r2SCAN+rVV10 run on otherwise H-covered Si(110), band of the Si-H stretch of SiH bonded to three Si (2 modes per cell) at the reacting site before the step PH3(g) → PH2* + H* (at two bonded surface atoms (bare Si and bare Si)), 1.3 nm² cell (remark: not checked against measurements; this method's intensities are noisy on Si and Ge, and weak ones by twofold or more) finished: integrated IR absorption intensity per cell, polarised along the surface normal = 20 km/mol
GGA-PBEsol run on low-cristobalite SiO2(101) (NH2 coverage: 4.9 nm⁻²), band of the N-H stretch of NH2 bonded to Hf and Si (the higher in wavenumber of 2 such; one mode per cell) at the reacting site after the step N-H* + HfCl4 → N-HfCl3* + HCl, 1.6 nm² supercell (remark: not checked against measurements; one of several forms of this termination; the product may have lower forms) finished: integrated IR absorption intensity per cell, polarised along the surface normal = 11 km/mol